First-principles data

[DFT (LDA)] Ag5Al7 [Pm]: density of states within about 0.4 eV of the Fermi energy = 0.297 states/eV per atom
[r2SCAN+D3(BJ)] Ti2Pt2S3Se5 [Pm] (remark: doubtful: the average over energy may be far from the value at the Fermi level itself, and can even change the other way): density of states within about 0.4 eV of the Fermi energy = 0.205 states/eV per atom
[DFT-PBEsol] Ba4RhO6 [I4/mmm, no. 139]: density of states within about 0.4 eV of the Fermi energy = 0.360 states/eV per atom
[MS-B86bl] BaAu6Si8 [R-3, no. 148], Ge on the Si site (6-fold site), 1 in 16: density of states within about 0.4 eV of the Fermi energy = 0.347 states/eV per atom
[DFT (LDA)] HfTiCr4 [F-43m, no. 216]: density of states within about 0.4 eV of the Fermi energy = 0.747 states/eV per atom
[LAK] G-phase MnAl12: density of states within about 0.4 eV of the Fermi energy = 0.250 states/eV per atom
[HSE12s] phi-AgIn2, Na on the Ag site, 12.5% Na: density of states within about 0.4 eV of the Fermi energy = 0.364 states/eV per atom
[r2SCAN-L] Y6TaO12 [R-3, no. 148]: density of states within about 0.4 eV of the Fermi energy = 0.598 states/eV per atom